## the gas-phase reaction Sr(dmamp)2 → Sr(dmamp) + dmamp, dmamp: 1-dimethylamino-2-methyl-2-propoxo
PBE0-D3(BJ) results
d_reactant(Sr-O), leaving ligand: 2.246 Å
d_reactant(Sr-N), leaving ligand: 2.674 Å
Σ(Wiberg-Mayer bond orders) to the leaving ligand: 0.36
atoms-in-molecules (AIM) charge on the leaving ligand in the reactant: -0.81 e
ΔE_elec for dissociation into unrelaxed fragments: 453 kJ/mol